Computed values

Task: estimate the GW (G₀W₀@PBEsol) result for ordered Sc$_{0.75}$In$_{0.25}$N (No. 47).
Answer: calculated energy gap 1.63 eV

Task: estimate the r2SCAN result for a (100)-oriented slab of potassium aluminium tetrafluoride (KAlF$_4$) (about 7 Å thick (on the ordered crystal's own axes), with Cl for the outermost F).
Answer: IP 8.07 eV

Task: estimate the LAK result for P on the C site in hafnium(IV) carbide (HfC) (No. 139) (under +1% of biaxial strain in the (001) plane, 25% P).
Answer: electronic DOS in a window of about ±0.4 eV centered on the Fermi energy 0.167 states/eV per atom

Q: What does r2SCAN+D4 give for a neutral O vacancy (next to 1 Al, 2 Ga and 1 In) in InGa2AlO6 (Cm) (30-atom cell, from the pure elements) (remark: doubtful: it includes the strain energy of another functional's geometry)?
A: The formation energy E$_f$ is 4.18 eV.